{"formula": "wurtzite gallium(III) nitride", "sg": "P6_3mc, No. 186", "case": "(10-10) surface plane, 11.0 Å slab", "xc": "DFT-PBE", "surface energy γ [J/m^2]": 1.6}
{"formula": "α-strontium disilicide", "case": "arsenic at the silicon position, site fraction 1/16", "xc": "MACE-MPA-0+D3(BJ) (machine-learned potential)", "substitution energy [eV]": -0.2}
{"formula": "GaAlSb2", "sg": "P3m1", "case": "neutral He interstitial, 36-atom cell", "xc": "DFT-r2SCAN", "maximum host-atom displacement [Å]": 0.038}
{"formula": "SC16 cuprous chloride", "xc": "DFT (LDA)", "unit cell dimension a [Å]": 6.342}